Relaxed structures from a DFT study of S on Si's site next to Zn on Si's site in Si (Fd-3m)

They can include metastable forms and reference structures, such as a clean host or a free molecule. Learned potentials proposed many of the starting structures, and made any amorphous part.

A periodic cell (SSi214Zn, charge +1, net moment 1 μB), relaxed in HSE06:
216
Lattice="16.3327 0 0 0 0 16.3327 0 -16.3327 0" pbc="T T T"
Si 0.682 -15.65 0.684
Si 6.12 -15.653 0.672
Si 11.562 -15.651 0.683
Si 3.404 -12.931 0.677
Si 8.844 -12.93 0.681
Si 14.289 -12.926 0.685
Si 0.682 -10.21 0.678
Si 6.125 -10.209 0.68
Si 11.569 -10.205 0.684
Si 3.407 -7.489 0.68
Si 8.848 -7.485 0.682
Si 14.292 -7.478 0.679
Si 0.682 -4.765 0.681
Si 6.131 -4.766 0.68
Si 11.57 -4.763 0.684
Si 3.405 -2.042 0.68
Si 8.852 -2.042 0.677
Si 14.289 -2.042 0.685
Si 4.766 -14.292 2.037
Si 10.206 -14.289 2.045
Si 15.652 -14.286 2.04
Si 2.044 -11.562 2.031
Si 7.486 -11.568 2.042
Si 12.93 -11.565 2.047
Si 4.768 -8.846 2.042
Si 10.209 -8.844 2.044
Si 15.652 -8.849 2.039
Si 2.046 -6.127 2.038
Si 7.49 -6.125 2.044
Si 12.932 -6.122 2.045
Si 4.77 -3.403 2.038
Si 10.207 -3.402 2.043
Si 15.656 -3.401 2.041
Si 2.046 -0.679 2.04
Si 7.492 -0.679 2.035
Si 12.927 -0.678 2.04
Si 8.852 -15.652 3.408
Si 14.29 -15.651 3.396
Si 3.407 -15.65 3.398
Si 0.681 -12.911 3.383
Si 6.127 -12.931 3.4
Si 11.569 -12.928 3.406
Si 3.407 -10.209 3.399
Si 8.848 -10.207 3.403
Si 14.292 -10.209 3.411
Si 0.688 -7.491 3.397
Si 6.128 -7.485 3.403
Si 11.572 -7.483 3.405
Si 3.408 -4.765 3.398
Si 8.848 -4.762 3.406
Si 14.299 -4.76 3.406
Si 0.686 -2.042 3.399
Si 6.134 -2.041 3.393
Si 11.568 -2.037 3.401
Si 2.047 -14.257 4.728
Si 7.486 -14.292 4.764
Si 12.934 -14.293 4.764
Si 4.77 -11.566 4.76
Si 10.209 -11.567 4.765
Si 15.655 -11.577 4.772
Si 2.046 -8.85 4.761
Si 7.49 -8.844 4.764
Si 12.932 -8.844 4.766
Si 4.766 -6.125 4.763
Si 10.212 -6.123 4.765
Si 15.658 -6.131 4.757
Si 2.055 -3.397 4.757
Si 7.483 -3.403 4.764
Si 12.928 -3.402 4.757
Si 4.773 -0.683 4.751
Si 10.217 -0.682 4.776
Si 15.661 -0.669 4.75
Si 6.123 -15.653 6.121
Si 0.703 -15.62 6.074
Si 11.586 -15.646 6.141
Si 3.407 -12.927 6.117
Si 8.849 -12.93 6.123
Si 14.285 -12.942 6.14
Si 0.682 -10.207 6.123
Si 6.131 -10.208 6.123
Si 11.57 -10.204 6.125
Si 3.408 -7.49 6.123
Si 8.848 -7.482 6.126
Si 14.299 -7.483 6.128
Si 0.706 -4.772 6.116
Si 6.117 -4.759 6.13
Si 11.576 -4.76 6.128
Si 3.404 -2.024 6.116
Si 8.844 -2.041 6.125
Si 14.309 -2.037 6.112
Si 15.617 -3.461 7.429
Si 2.024 -0.642 7.416
Si 4.768 -14.285 7.481
Si 10.206 -14.294 7.489
Si 15.69 -14.302 7.488
Si 2.05 -11.564 7.478
Si 7.49 -11.568 7.485
Si 12.93 -11.566 7.488
Si 4.77 -8.85 7.485
Si 10.207 -8.846 7.486
Si 15.656 -8.848 7.487
Si 2.055 -6.132 7.491
Si 7.483 -6.124 7.485
Si 12.928 -6.132 7.486
Si 4.745 -3.401 7.488
Si 10.202 -3.406 7.482
Si 7.479 -0.683 7.485
Si 12.946 -0.71 7.501
Si 3.398 -15.667 8.81
Si 8.839 -15.653 8.844
Si 0.68 -12.912 8.845
Si 6.127 -12.928 8.843
Si 11.564 -12.926 8.84
Si 3.405 -10.208 8.846
Si 8.852 -10.211 8.847
Si 14.289 -10.203 8.846
Si 0.686 -7.489 8.846
Si 6.134 -7.495 8.848
Si 8.844 -4.763 8.848
Zn 0.775 -2.058 8.83
Si 6.117 -2.047 8.842
Si 11.553 -2.041 8.848
Si 14.258 -15.609 8.859
Si 11.567 -7.488 8.851
Si 3.404 -4.772 8.864
Si 14.309 -4.777 8.851
Si 2.03 -14.312 10.166
Si 7.476 -14.296 10.206
Si 12.91 -14.269 10.241
Si 4.754 -11.582 10.204
Si 10.205 -11.572 10.213
Si 15.651 -11.558 10.209
Si 7.492 -8.853 10.209
Si 2.046 -8.848 10.209
Si 12.927 -8.849 10.211
Si 4.772 -6.138 10.205
Si 10.217 -6.113 10.206
Si 15.661 -6.138 10.219
Si 2.023 -3.473 10.246
Si 7.479 -3.404 10.206
Si 12.946 -3.388 10.178
Si 4.741 -0.694 10.194
Si 10.196 -0.679 10.209
S 15.559 -0.594 10.294
Si 6.109 -15.664 11.557
Si 0.668 -15.615 11.606
Si 11.546 -15.647 11.574
Si 3.384 -12.95 11.569
Si 8.837 -12.933 11.567
Si 14.285 -12.903 11.576
Si 0.682 -10.204 11.571
Si 6.12 -10.216 11.568
Si 11.562 -10.205 11.571
Si 3.407 -7.49 11.571
Si 8.852 -7.48 11.569
Si 14.29 -7.492 11.571
Si 0.703 -4.814 11.601
Si 6.123 -4.767 11.568
Si 11.586 -4.748 11.575
Si 3.398 -2.079 11.553
Si 8.839 -2.044 11.568
Si 14.259 -2.029 11.611
Si 4.76 -14.299 12.922
Si 10.194 -14.283 12.938
Si 2.04 -11.57 12.926
Si 7.482 -11.57 12.93
Si 12.918 -11.557 12.941
Si 4.766 -8.852 12.93
Si 10.206 -8.843 12.932
Si 15.652 -8.849 12.935
Si 7.486 -6.124 12.929
Si 12.934 -6.125 12.928
Si 4.767 -3.407 12.936
Si 10.206 -3.4 12.927
Si 15.69 -3.4 12.919
Si 2.03 -0.722 12.909
Si 7.476 -0.682 12.925
Si 15.617 -14.27 12.951
Si 2.047 -6.16 12.964
Si 12.911 -0.647 12.952
Si 3.384 -15.652 14.271
Si 8.837 -15.654 14.289
Si 14.285 -15.645 14.318
Si 0.688 -12.926 14.295
Si 6.12 -12.934 14.287
Si 11.561 -12.926 14.295
Si 3.404 -10.212 14.29
Si 8.844 -10.207 14.291
Si 14.289 -10.204 14.296
Si 0.681 -7.505 14.31
Si 6.127 -7.488 14.29
Si 11.569 -7.482 14.293
Si 3.407 -4.771 14.294
Si 8.849 -4.765 14.291
Si 14.285 -4.748 14.279
Si 0.68 -2.043 14.309
Si 6.127 -2.045 14.293
Si 11.564 -2.049 14.295
Si 4.765 -11.571 15.65
Si 15.655 -6.116 15.644
Si 4.754 -0.684 15.639
Si 10.206 -0.675 15.649
Si 2.04 -14.295 15.651
Si 7.482 -14.291 15.651
Si 12.918 -14.28 15.664
Si 10.204 -11.565 15.656
Si 15.647 -11.569 15.652
Si 2.044 -8.857 15.659
Si 7.486 -8.847 15.653
Si 12.93 -8.842 15.656
Si 4.77 -6.128 15.655
Si 10.209 -6.124 15.654
Si 2.049 -3.41 15.657
Si 7.49 -3.403 15.653
Si 12.93 -3.401 15.655
Si 15.651 -0.68 15.663

A periodic cell (SSi214Zn), relaxed in HSE06:
216
Lattice="16.3327 0 0 0 0 16.3327 0 -16.3327 0" pbc="T T T"
Si 0.682 -15.652 0.686
Si 6.119 -15.653 0.674
Si 11.568 -15.653 0.683
Si 3.404 -12.93 0.679
Si 8.845 -12.931 0.681
Si 14.291 -12.93 0.683
Si 0.68 -10.212 0.675
Si 6.124 -10.208 0.68
Si 11.569 -10.207 0.681
Si 3.403 -7.486 0.682
Si 8.846 -7.486 0.68
Si 14.291 -7.48 0.674
Si 0.68 -4.764 0.682
Si 6.124 -4.764 0.682
Si 11.568 -4.765 0.679
Si 3.402 -2.042 0.682
Si 8.851 -2.042 0.675
Si 14.291 -2.044 0.686
Si 4.763 -14.293 2.04
Si 10.208 -14.292 2.043
Si 15.651 -14.291 2.044
Si 2.042 -11.562 2.034
Si 7.484 -11.569 2.041
Si 12.93 -11.569 2.043
Si 15.652 -8.853 2.035
Si 4.764 -8.846 2.042
Si 10.207 -8.846 2.041
Si 2.042 -6.125 2.044
Si 7.484 -6.126 2.042
Si 12.931 -6.125 2.04
Si 4.763 -3.404 2.044
Si 10.201 -3.404 2.034
Si 15.654 -3.404 2.046
Si 2.042 -0.683 2.046
Si 7.491 -0.681 2.035
Si 12.929 -0.68 2.044
Si 3.405 -15.652 3.403
Si 8.852 -15.653 3.407
Si 14.298 -15.66 3.407
Si 0.683 -12.918 3.389
Si 6.125 -12.931 3.401
Si 11.571 -12.932 3.405
Si 3.403 -10.206 3.402
Si 8.846 -10.208 3.402
Si 14.291 -10.214 3.407
Si 0.677 -7.492 3.396
Si 6.122 -7.483 3.404
Si 11.569 -7.486 3.401
Si 3.395 -4.756 3.411
Si 8.844 -4.764 3.402
Si 14.29 -4.767 3.403
Si 0.683 -2.044 3.41
Si 6.13 -2.039 3.396
Si 11.556 -2.045 3.39
Si 2.039 -14.271 4.742
Si 12.91 -3.401 4.742
Si 7.486 -14.293 4.763
Si 12.935 -14.297 4.764
Si 4.765 -11.567 4.761
Si 10.208 -11.57 4.762
Si 15.655 -11.579 4.772
Si 2.042 -8.844 4.763
Si 7.484 -8.846 4.762
Si 12.931 -8.847 4.763
Si 4.76 -6.122 4.766
Si 10.205 -6.126 4.761
Si 15.659 -6.129 4.759
Si 2.037 -3.399 4.784
Si 7.482 -3.404 4.763
Si 4.767 -0.689 4.759
Si 10.217 -0.684 4.772
Si 15.655 -0.685 4.774
Si 0.72 -15.651 6.1
Si 6.122 -15.652 6.121
Si 11.587 -15.651 6.142
Si 3.407 -12.931 6.119
Si 8.847 -12.93 6.122
Si 14.289 -12.949 6.142
Si 0.68 -10.206 6.124
Si 6.124 -10.206 6.123
Si 11.568 -10.209 6.122
Si 3.395 -7.476 6.131
Si 8.844 -7.486 6.123
Si 14.29 -7.484 6.121
Si 0.652 -4.756 6.132
Si 6.114 -4.756 6.131
Si 11.569 -4.769 6.119
Si 14.289 -2.082 6.1
Si 3.394 -2.014 6.132
Si 8.844 -2.042 6.124
Si 4.784 -14.271 7.487
Si 10.206 -14.295 7.486
Si 15.695 -14.314 7.487
Si 2.048 -11.565 7.478
Si 7.492 -11.562 7.484
Si 12.933 -11.568 7.486
Si 10.201 -8.853 7.484
Si 4.763 -8.844 7.484
Si 15.654 -8.841 7.484
Si 2.037 -6.104 7.489
Si 7.482 -6.125 7.484
Si 12.909 -6.146 7.487
Si 4.742 -3.399 7.489
Si 10.203 -3.41 7.478
Si 15.616 -3.405 7.483
Si 7.48 -0.683 7.484
Si 12.952 -0.724 7.487
Si 2.043 -0.644 7.483
Si 3.426 -15.651 8.806
Si 8.84 -15.652 8.844
Si 0.682 -12.917 8.844
Si 6.137 -12.918 8.843
Si 11.567 -12.928 8.838
Si 3.402 -10.206 8.846
Si 8.851 -10.212 8.845
Si 14.291 -10.202 8.844
Si 0.683 -7.478 8.843
Si 6.13 -7.492 8.849
Si 11.556 -7.498 8.843
Si 8.844 -4.764 8.846
Si 14.289 -4.788 8.806
Zn 0.74 -2.102 8.786
Si 6.116 -2.044 8.843
Si 11.555 -2.044 8.844
Si 14.264 -15.626 8.856
Si 3.394 -4.755 8.874
Si 2.039 -14.314 10.163
Si 7.482 -14.291 10.207
Si 12.915 -14.277 10.233
Si 4.754 -11.579 10.204
Si 10.21 -11.571 10.21
Si 15.653 -11.559 10.205
Si 7.491 -8.853 10.207
Si 2.042 -8.841 10.205
Si 12.929 -8.844 10.207
Si 4.767 -6.129 10.199
Si 10.217 -6.115 10.204
Si 15.655 -6.114 10.203
Si 2.044 -3.405 10.244
Si 7.48 -3.404 10.205
Si 12.952 -3.401 10.164
Si 4.752 -0.685 10.203
Si 10.197 -0.682 10.205
S 15.566 -0.595 10.293
Si 6.119 -15.66 11.56
Si 0.67 -15.626 11.595
Si 11.548 -15.65 11.571
Si 3.384 -12.949 11.57
Si 8.843 -12.93 11.567
Si 14.288 -12.91 11.571
Si 0.682 -10.202 11.568
Si 6.119 -10.214 11.568
Si 11.568 -10.205 11.567
Si 3.405 -7.484 11.568
Si 8.852 -7.48 11.568
Si 14.298 -7.481 11.56
Si 0.72 -4.788 11.57
Si 6.122 -4.767 11.568
Si 11.587 -4.746 11.57
Si 3.426 -2.082 11.57
Si 8.84 -2.044 11.568
Si 14.264 -2.032 11.595
Si 4.762 -14.297 12.923
Si 10.199 -14.284 12.936
Si 15.626 -14.277 12.944
Si 2.04 -11.568 12.926
Si 7.483 -11.569 12.929
Si 12.922 -11.561 12.936
Si 4.763 -8.847 12.928
Si 10.208 -8.844 12.929
Si 15.651 -8.844 12.93
Si 2.039 -6.146 12.949
Si 7.486 -6.125 12.928
Si 12.935 -6.124 12.923
Si 4.784 -3.401 12.949
Si 10.206 -3.402 12.926
Si 15.695 -3.401 12.907
Si 2.039 -0.724 12.907
Si 7.482 -0.68 12.93
Si 12.915 -0.655 12.944
Si 3.384 -15.651 14.271
Si 8.843 -15.653 14.29
Si 14.288 -15.65 14.311
Si 0.688 -12.929 14.292
Si 6.121 -12.932 14.288
Si 11.565 -12.927 14.293
Si 3.404 -10.209 14.29
Si 8.845 -10.207 14.29
Si 14.291 -10.205 14.29
Si 0.683 -7.498 14.302
Si 6.125 -7.486 14.29
Si 11.571 -7.483 14.288
Si 3.407 -4.769 14.29
Si 8.847 -4.765 14.29
Si 14.289 -4.746 14.271
Si 0.682 -2.044 14.303
Si 6.137 -2.045 14.302
Si 11.567 -2.05 14.292
Si 15.648 -11.572 15.649
Si 15.655 -6.115 15.641
Si 4.754 -0.684 15.641
Si 10.21 -0.677 15.649
Si 2.04 -14.295 15.653
Si 7.483 -14.292 15.651
Si 12.922 -14.284 15.66
Si 4.763 -11.57 15.65
Si 10.205 -11.566 15.654
Si 2.042 -8.853 15.658
Si 7.485 -8.846 15.652
Si 12.93 -8.844 15.651
Si 4.765 -6.126 15.654
Si 10.208 -6.125 15.65
Si 2.048 -3.41 15.655
Si 7.492 -3.404 15.658
Si 12.933 -3.402 15.653
Si 15.653 -0.682 15.661
